Relaxed structures from a DFT study of O on C's site at the C core of the 90° Shockley partial in SiC (F-43m)

They can include metastable forms and reference structures, such as a clean host or a free molecule. Learned potentials proposed many of the starting structures, and made any amorphous part.

The defect in the dipole's cell (C287OSi288, charge +2), relaxed in r2SCAN:
576
Lattice="15.0888 -15.1411 0.0158 16.9147 15.1411 -0.0209 0 0 12.3218" pbc="T T T"
Si 17.464 -12.286 0.011
Si 13.852 -9.774 0.009
C 8.45 -7.872 0.016
Si 15.614 -7.255 0.005
C 15.644 -5.364 0.004
C 20.927 -5.379 0.005
Si 22.699 -4.79 0.022
Si 6.6 -4.695 0.011
Si 17.429 -4.741 0.002
C 22.752 -2.892 0.023
C 27.847 -2.914 0.008
C 6.524 -2.807 0.006
Si 2.876 -2.198 0.011
Si 14.028 -2.198 0.001
C 2.617 -0.311 0.032
C 14.287 -0.314 0.002
Si 0.816 0.32 0.004
Si 6.05 0.36 0.016
C 16.265 2.209 -0.003
C 27.292 2.16 0.003
Si 18.045 2.848 -0.007
Si 29.075 2.834 -0.008
Si 12.817 2.9 -0.001
C 18.145 4.731 0.001
C 23.565 4.694 0.032
C 12.864 4.766 0.005
Si 14.622 5.38 0.002
Si 19.931 5.357 0.005
Si 25.411 5.37 0.001
C 9.339 7.246 -0.004
C 19.966 7.243 0.003
C 14.634 7.256 0.006
Si 11.103 7.853 0.019
Si 16.396 7.889 0
Si 21.754 7.885 0.008
C 11.081 9.719 0.046
C 16.363 9.774 -0.004
C 21.731 9.781 -0.003
Si 12.828 10.355 0.005
Si 18.127 10.407 -0.007
C 18.032 12.295 -0.015
Si 14.476 12.905 -0.017
Si 10.909 0.502 0.137
Si 23.931 2.895 0.096
Si 24.527 -2.328 0.171
C 25.063 -0.495 0.611
Si 8.81 0.506 1.166
C 26.595 -0.489 1.318
C 9.409 -2.734 1.448
C 13.062 -12.935 1.549
C 14.745 -10.406 1.549
C 20.033 -10.367 1.53
Si 16.514 -9.771 1.547
C 11.138 -7.881 1.547
C 16.495 -7.884 1.545
C 21.777 -7.88 1.537
Si 18.265 -7.253 1.543
Si 23.546 -7.293 1.549
Si 12.94 -7.249 1.548
C 12.968 -5.35 1.547
C 18.292 -5.368 1.542
C 7.55 -5.301 1.547
Si 20.065 -4.759 1.544
Si 9.369 -4.658 1.509
Si 14.773 -4.73 1.546
C 20.144 -2.865 1.536
C 14.875 -2.836 1.547
Si 21.914 -2.276 1.546
Si 11.335 -2.15 1.526
Si 16.686 -2.21 1.54
C 16.925 -0.32 1.525
C 22.156 -0.335 1.466
Si 18.733 0.296 1.507
Si 30.183 0.31 1.513
C 3.263 2.227 1.533
C 13.642 2.22 1.541
C 18.938 2.192 1.526
C 8.447 2.319 1.466
Si 4.984 2.903 1.516
Si 10.196 2.948 1.524
Si 15.411 2.852 1.542
C 15.491 4.737 1.542
C 20.853 4.679 1.52
C 26.264 4.677 1.54
C 10.218 4.798 1.538
Si 6.698 5.402 1.507
Si 11.985 5.383 1.544
Si 17.263 5.372 1.542
C 22.668 7.241 1.548
C 17.288 7.257 1.541
Si 13.745 7.874 1.547
Si 19.066 7.89 1.54
C 13.713 9.751 1.549
C 19.041 9.781 1.536
Si 15.463 10.395 1.537
Si 20.821 10.429 1.536
C 15.372 12.28 1.525
Si 17.112 12.928 1.524
C 16.891 14.819 1.519
Si 14.827 -12.295 1.551
Si 11.161 -9.79 1.554
Si 7.548 -7.226 1.563
C 23.542 -5.44 1.558
Si 25.293 -4.839 1.625
C 3.825 -2.818 1.555
Si 26.97 -2.33 1.556
Si 5.61 -2.146 1.568
C 5.337 -0.26 1.613
C 11.752 -0.299 1.589
Si 3.483 0.342 1.564
Si 13.492 0.329 1.559
Si 20.704 2.814 1.59
Si 26.355 2.751 1.561
Si 22.659 5.331 1.585
C 11.987 7.247 1.556
C 25.265 -2.991 1.714
C 24.4 2.113 1.675
Si 23.921 0.228 1.861
C 9.089 -0.277 2.892
Si 8.6 -2.103 3.021
C 29.281 -0.335 3.012
Si 21.323 0.263 3.019
Si 27.413 0.259 2.967
Si 7.577 2.948 3.014
C 7.58 4.803 3.042
C 15.719 -12.928 3.09
Si 17.47 -12.287 3.093
C 12.06 -10.42 3.091
C 17.399 -10.403 3.087
Si 13.847 -9.779 3.089
Si 19.154 -9.761 3.08
C 8.446 -7.883 3.096
C 13.828 -7.885 3.086
C 19.134 -7.887 3.082
Si 15.613 -7.256 3.085
Si 20.897 -7.275 3.079
Si 10.244 -7.225 3.085
C 15.647 -5.366 3.083
C 20.904 -5.412 3.083
C 10.258 -5.302 3.071
Si 22.667 -4.842 3.088
Si 12.083 -4.702 3.087
Si 17.43 -4.739 3.083
Si 6.653 -4.636 3.094
C 22.673 -3.005 3.082
C 27.849 -2.9 3.103
C 12.163 -2.804 3.096
C 17.532 -2.848 3.079
C 6.646 -2.673 3.091
Si 2.869 -2.2 3.089
Si 14.019 -2.192 3.09
Si 19.317 -2.231 3.078
C 2.625 -0.31 3.087
C 14.291 -0.307 3.111
C 19.538 -0.336 3.054
Si 0.828 0.321 3.071
Si 10.86 0.348 3.091
Si 16.092 0.321 3.088
C 11.012 2.239 3.059
C 16.276 2.21 3.078
C 21.656 2.154 3.061
C 27.259 2.164 3.076
C 5.823 2.351 3.068
Si 18.062 2.843 3.086
Si 29.056 2.824 3.065
Si 12.783 2.856 3.076
C 12.844 4.737 3.083
C 18.156 4.731 3.076
C 23.551 4.683 3.131
Si 25.365 5.339 3.093
Si 9.341 5.401 3.073
Si 14.612 5.365 3.083
Si 19.947 5.354 3.089
C 14.627 7.245 3.085
C 9.337 7.257 3.082
C 19.98 7.252 3.074
Si 11.106 7.849 3.102
Si 16.392 7.884 3.082
Si 21.772 7.905 3.087
C 11.09 9.704 3.13
C 16.36 9.769 3.077
C 21.763 9.823 3.075
Si 12.827 10.358 3.095
Si 18.124 10.405 3.074
C 18.027 12.292 3.065
Si 14.469 12.915 3.057
Si 6.014 0.5 3.215
Si 23.538 2.775 3.199
Si 24.359 -2.346 3.262
C 23.838 -0.497 3.717
Si 8.105 0.511 4.251
C 22.301 -0.494 4.395
C 26.732 -0.376 4.549
C 8.437 2.321 4.549
C 13.045 -12.939 4.626
Si 14.818 -12.301 4.629
C 14.74 -10.41 4.629
C 20.031 -10.364 4.63
Si 11.16 -9.776 4.631
Si 16.511 -9.775 4.627
C 11.144 -7.872 4.623
C 16.491 -7.887 4.626
C 21.778 -7.877 4.62
Si 18.261 -7.257 4.622
Si 23.545 -7.28 4.636
Si 7.547 -7.227 4.639
Si 12.941 -7.246 4.625
C 12.973 -5.351 4.621
C 18.288 -5.375 4.623
C 23.542 -5.42 4.642
C 7.55 -5.302 4.633
Si 20.059 -4.769 4.622
Si 9.366 -4.661 4.623
Si 14.776 -4.73 4.623
C 20.134 -2.891 4.618
C 3.808 -2.836 4.623
C 14.883 -2.84 4.623
C 9.402 -2.735 4.619
Si 21.902 -2.327 4.609
Si 26.961 -2.272 4.633
Si 16.692 -2.208 4.621
Si 5.576 -2.146 4.628
C 16.935 -0.319 4.62
Si 3.421 0.333 4.646
Si 13.429 0.34 4.647
Si 18.731 0.31 4.604
Si 30.16 0.308 4.572
C 3.256 2.227 4.622
C 13.632 2.222 4.62
C 18.946 2.203 4.615
Si 15.412 2.848 4.619
Si 20.763 2.824 4.623
Si 26.346 2.814 4.643
Si 4.981 2.909 4.62
Si 10.191 2.904 4.598
C 15.491 4.735 4.621
C 20.841 4.717 4.625
C 26.284 4.714 4.622
C 10.214 4.77 4.608
Si 6.7 5.401 4.593
Si 11.98 5.373 4.626
Si 17.267 5.367 4.621
C 11.985 7.239 4.638
C 17.289 7.253 4.62
C 22.666 7.257 4.631
Si 13.745 7.869 4.627
Si 19.068 7.883 4.62
C 13.715 9.744 4.628
C 19.039 9.773 4.612
Si 15.462 10.396 4.616
Si 20.816 10.42 4.614
C 15.37 12.286 4.603
Si 17.113 12.929 4.603
C 16.891 14.822 4.585
Si 25.299 -4.823 4.683
C 25.274 -2.965 4.739
Si 11.293 -2.153 4.651
C 5.164 -0.286 4.682
C 11.572 -0.268 4.694
C 24.555 2.147 4.741
Si 22.649 5.348 4.655
Si 24.99 0.261 4.951
C 7.825 -0.285 5.96
Si 21.505 0.258 6.047
Si 8.319 -2.137 6.093
C 19.632 -0.338 6.101
C 29.361 -0.338 6.126
Si 27.571 0.264 6.082
C 21.689 2.157 6.137
C 5.875 2.255 6.144
Si 7.587 2.935 6.101
C 7.579 4.792 6.127
Si 9.342 5.39 6.147
C 18.032 12.294 6.146
Si 14.472 12.907 6.144
C 15.713 -12.929 6.171
Si 17.464 -12.286 6.172
C 12.059 -10.414 6.171
C 17.398 -10.399 6.168
Si 13.845 -9.777 6.17
Si 19.151 -9.744 6.162
C 8.445 -7.881 6.178
C 13.826 -7.883 6.167
C 19.139 -7.869 6.163
Si 15.612 -7.255 6.166
Si 20.907 -7.256 6.161
Si 10.246 -7.236 6.164
C 15.645 -5.363 6.165
C 20.927 -5.379 6.165
C 10.273 -5.328 6.15
Si 22.697 -4.785 6.182
Si 6.602 -4.693 6.172
Si 12.092 -4.714 6.162
Si 17.431 -4.737 6.163
C 22.75 -2.892 6.183
C 27.843 -2.913 6.169
C 6.525 -2.806 6.167
C 12.194 -2.823 6.16
C 17.536 -2.845 6.16
Si 2.876 -2.198 6.172
Si 14.029 -2.198 6.162
Si 19.331 -2.225 6.151
C 2.617 -0.312 6.193
C 14.29 -0.313 6.163
Si 0.815 0.319 6.165
Si 16.084 0.321 6.151
Si 6.051 0.36 6.177
C 16.275 2.211 6.158
C 27.268 2.16 6.167
C 11.068 2.348 6.152
Si 18.071 2.843 6.155
Si 23.544 2.763 6.23
Si 29.052 2.832 6.155
Si 12.818 2.901 6.16
C 18.153 4.731 6.162
C 23.551 4.683 6.191
C 12.865 4.767 6.166
Si 25.357 5.338 6.166
Si 14.624 5.38 6.163
Si 19.945 5.356 6.167
C 9.338 7.248 6.157
C 19.968 7.248 6.164
C 14.635 7.256 6.167
Si 11.102 7.855 6.18
Si 16.398 7.889 6.161
Si 21.756 7.89 6.168
C 11.079 9.722 6.208
C 16.364 9.773 6.157
C 21.732 9.786 6.158
Si 12.826 10.356 6.167
Si 18.128 10.405 6.154
Si 24.52 -2.321 6.332
Si 10.909 0.503 6.298
C 25.052 -0.493 6.769
Si 8.81 0.506 7.327
C 26.589 -0.489 7.477
C 9.409 -2.733 7.609
C 8.447 2.32 7.626
C 13.058 -12.936 7.705
Si 14.824 -12.295 7.71
C 14.744 -10.406 7.708
C 20.033 -10.367 7.691
Si 11.142 -9.799 7.711
Si 16.513 -9.772 7.707
C 11.133 -7.885 7.707
C 16.494 -7.885 7.705
C 21.776 -7.879 7.698
Si 12.936 -7.252 7.708
Si 18.264 -7.253 7.704
Si 23.545 -7.29 7.711
Si 7.548 -7.226 7.719
C 12.967 -5.352 7.708
C 18.292 -5.369 7.703
C 23.54 -5.436 7.72
C 7.551 -5.299 7.708
Si 20.065 -4.757 7.704
Si 9.369 -4.658 7.668
Si 14.772 -4.73 7.706
C 20.147 -2.868 7.699
C 3.826 -2.818 7.717
C 14.877 -2.836 7.707
Si 21.918 -2.273 7.711
Si 26.965 -2.328 7.716
Si 11.335 -2.15 7.686
Si 16.69 -2.208 7.698
Si 5.611 -2.145 7.729
C 22.167 -0.375 7.653
C 11.753 -0.299 7.749
C 16.931 -0.319 7.685
Si 3.483 0.341 7.724
Si 13.493 0.329 7.717
Si 18.748 0.306 7.654
Si 30.18 0.31 7.671
C 3.263 2.227 7.694
C 13.643 2.22 7.7
C 18.957 2.197 7.691
Si 26.277 2.734 7.711
Si 20.782 2.808 7.694
Si 4.985 2.903 7.677
Si 10.196 2.949 7.684
Si 15.414 2.851 7.698
C 15.493 4.737 7.703
C 20.848 4.705 7.708
C 26.248 4.668 7.7
C 10.218 4.799 7.698
Si 22.655 5.336 7.725
Si 6.698 5.402 7.668
Si 11.985 5.383 7.704
Si 17.268 5.37 7.7
C 11.987 7.247 7.716
C 17.29 7.257 7.702
C 22.669 7.25 7.712
Si 13.745 7.874 7.707
Si 19.069 7.887 7.703
C 13.713 9.752 7.709
C 19.043 9.78 7.699
Si 15.462 10.395 7.697
Si 20.821 10.429 7.697
C 15.371 12.28 7.684
Si 17.112 12.928 7.684
C 16.889 14.819 7.679
Si 25.29 -4.835 7.787
C 5.338 -0.259 7.774
C 24.377 2.111 7.829
C 25.259 -2.986 7.88
Si 23.916 0.238 8.032
C 9.089 -0.277 9.053
Si 27.412 0.26 9.121
C 15.72 -12.928 9.248
C 12.06 -10.421 9.247
C 17.399 -10.403 9.247
Si 13.846 -9.78 9.246
Si 19.154 -9.762 9.241
C 13.828 -7.886 9.246
C 19.134 -7.887 9.243
Si 15.613 -7.257 9.245
Si 20.897 -7.275 9.24
Si 10.244 -7.226 9.243
C 15.646 -5.366 9.244
C 20.904 -5.413 9.245
C 10.258 -5.302 9.231
Si 12.082 -4.702 9.247
Si 17.43 -4.739 9.242
C 17.531 -2.849 9.24
Si 2.869 -2.2 9.25
Si 14.018 -2.192 9.249
Si 19.316 -2.233 9.234
Si 8.6 -2.104 9.181
C 2.625 -0.31 9.248
C 19.536 -0.338 9.215
C 29.281 -0.336 9.172
Si 0.828 0.321 9.231
Si 16.089 0.32 9.241
Si 21.321 0.261 9.171
C 11.012 2.238 9.219
C 16.274 2.21 9.237
C 27.257 2.163 9.218
C 5.823 2.351 9.229
Si 18.059 2.842 9.22
Si 29.053 2.822 9.217
Si 7.578 2.948 9.175
Si 12.783 2.856 9.235
C 12.844 4.737 9.243
C 18.156 4.731 9.241
C 7.58 4.803 9.203
Si 25.364 5.337 9.242
Si 9.341 5.402 9.233
Si 14.612 5.365 9.241
Si 19.948 5.351 9.241
C 14.627 7.245 9.245
C 9.337 7.257 9.242
C 19.98 7.25 9.248
Si 16.392 7.883 9.241
Si 21.772 7.904 9.246
C 16.36 9.769 9.238
C 21.763 9.822 9.238
Si 18.124 10.404 9.235
C 18.027 12.292 9.225
Si 14.469 12.915 9.216
Si 17.47 -12.287 9.252
C 8.445 -7.884 9.257
Si 22.667 -4.842 9.254
Si 6.653 -4.636 9.254
C 22.671 -3.003 9.254
C 27.848 -2.9 9.263
C 12.162 -2.805 9.256
C 6.646 -2.673 9.253
C 14.29 -0.308 9.271
Si 10.86 0.348 9.251
C 21.653 2.151 9.3
Si 23.531 2.776 9.347
C 23.551 4.683 9.291
Si 11.106 7.849 9.262
C 11.09 9.704 9.29
Si 12.827 10.358 9.255
Si 24.355 -2.342 9.432
Si 6.014 0.5 9.376
C 23.83 -0.489 9.916
Si 8.105 0.511 10.412
C 22.287 -0.473 10.579
C 26.739 -0.378 10.71
Si 18.71 0.299 10.749
Si 30.162 0.308 10.73
C 8.437 2.321 10.71
Si 20.682 2.817 10.736
C 16.892 14.822 10.745
C 13.048 -12.939 10.781
Si 14.821 -12.3 10.787
C 14.741 -10.41 10.788
C 20.031 -10.364 10.791
Si 11.174 -9.771 10.786
Si 16.512 -9.775 10.787
C 11.146 -7.87 10.783
C 16.492 -7.888 10.786
C 21.779 -7.878 10.781
Si 18.261 -7.258 10.783
Si 23.546 -7.282 10.797
Si 7.547 -7.228 10.793
Si 12.945 -7.244 10.785
C 12.973 -5.351 10.782
C 18.287 -5.376 10.784
C 23.543 -5.422 10.804
C 7.549 -5.305 10.794
Si 20.058 -4.774 10.782
Si 25.301 -4.826 10.844
Si 9.366 -4.661 10.783
Si 14.775 -4.731 10.783
C 20.13 -2.893 10.781
C 3.808 -2.837 10.785
C 14.881 -2.841 10.783
C 9.401 -2.736 10.779
Si 21.897 -2.336 10.778
Si 26.966 -2.276 10.793
Si 11.292 -2.153 10.811
Si 16.687 -2.211 10.778
Si 5.575 -2.147 10.789
C 5.164 -0.286 10.842
C 16.925 -0.322 10.779
Si 3.421 0.333 10.807
Si 13.427 0.34 10.807
C 3.256 2.227 10.782
C 13.63 2.222 10.781
C 18.919 2.196 10.777
Si 15.408 2.848 10.775
Si 26.404 2.816 10.784
Si 4.98 2.908 10.78
Si 10.191 2.903 10.758
C 15.488 4.734 10.781
C 20.847 4.682 10.815
C 26.296 4.714 10.779
C 10.214 4.77 10.769
Si 22.653 5.341 10.797
Si 6.699 5.4 10.754
Si 11.98 5.372 10.786
Si 17.262 5.368 10.778
C 11.985 7.239 10.798
C 22.664 7.246 10.795
C 17.287 7.253 10.781
Si 13.745 7.868 10.787
Si 19.065 7.885 10.782
C 13.716 9.743 10.788
C 19.037 9.774 10.775
Si 15.462 10.396 10.776
Si 20.815 10.419 10.775
C 15.371 12.286 10.763
Si 17.113 12.929 10.763
C 25.278 -2.967 10.901
C 11.571 -0.269 10.854
C 24.586 2.143 10.903
Si 25.009 0.241 11.13
C 7.825 -0.286 12.121
Si 21.435 0.171 12.194
Si 27.584 0.257 12.245
C 15.713 -12.928 12.331
C 12.066 -10.412 12.331
C 17.398 -10.398 12.329
Si 19.151 -9.744 12.323
C 13.829 -7.881 12.328
C 19.139 -7.869 12.324
Si 20.907 -7.257 12.322
Si 10.257 -7.229 12.325
C 10.274 -5.325 12.311
Si 12.093 -4.712 12.322
C 12.193 -2.822 12.321
C 17.528 -2.848 12.321
Si 19.317 -2.243 12.311
Si 8.318 -2.138 12.254
C 19.604 -0.345 12.258
C 29.368 -0.34 12.288
Si 16.077 0.32 12.312
O 21.388 2.07 12.282
C 5.874 2.255 12.305
C 11.068 2.347 12.314
Si 7.587 2.934 12.262
C 7.579 4.791 12.288
Si 9.343 5.388 12.308
